First-principles data

SiH₂Cl₂ on a-SiO₂ with 2.1 OSiMe3 and 2.1 OH per nm², coverage 0.69 per nm², intact; r2SCAN+rVV10 (remark: distant slab atoms move, so it may depend on the cell's size; one small patch, and a learned potential made the glass; the surface is metastable, as it has a lower form); deformation energy of the surface: 0.05 eV; deformation energy of the adsorbate: 0.01 eV; interaction energy of the deformed adsorbate and surface: -0.53 eV; nonlocal dispersion term of the adsorption energy: -0.26 eV; zero-point energy change on adsorption: 0.02 eV; highest harmonic wavenumber of the adsorbate: 2299 cm-1
benzotriazole adsorbed on amorphous HfO2 with 6.7 OH per nm², coverage 0.84 per nm², intact; r2SCAN+rVV10 (remark: one small patch, and a learned potential made the glass); deformation energy of the surface: 0.56 eV; deformation energy of the adsorbate: 0.14 eV; interaction energy of the deformed adsorbate and surface: -2.29 eV; nonlocal dispersion term of the adsorption energy: -0.63 eV
Si(OEt)4 adsorbed on Si(100)-(2×1), with one H on each dimer atom, coverage 0.85 per nm², intact; r2SCAN+rVV10; deformation energy of the surface: 0.00 eV; deformation energy of the adsorbate: 0.02 eV; interaction energy of the deformed adsorbate and surface: -0.55 eV; nonlocal dispersion term of the adsorption energy: -0.46 eV
MnCp2 adsorbed on hydroxylated α-Al2O3(0001), with 15.3 bridging OH per nm², coverage 0.73 per nm², intact; r2SCAN+rVV10; deformation energy of the surface: 0.02 eV; deformation energy of the adsorbate: 0.01 eV; interaction energy of the deformed adsorbate and surface: -0.77 eV; nonlocal dispersion term of the adsorption energy: -0.43 eV
HfCp(NMe2)3 adsorbed on bare Cu(111), coverage 0.67 per nm², intact; r2SCAN+rVV10; deformation energy of the surface: 0.62 eV; deformation energy of the adsorbate: 1.16 eV; interaction energy of the deformed adsorbate and surface: -3.29 eV; nonlocal dispersion term of the adsorption energy: -1.21 eV
HfCp(NMe2)3 adsorbed on β-Si3N4(0001) with 6.0 F and 6.0 NH per nm², coverage 0.67 per nm², intact; r2SCAN+rVV10; deformation energy of the surface: 0.01 eV; deformation energy of the adsorbate: 0.02 eV; interaction energy of the deformed adsorbate and surface: -0.73 eV; nonlocal dispersion term of the adsorption energy: -0.58 eV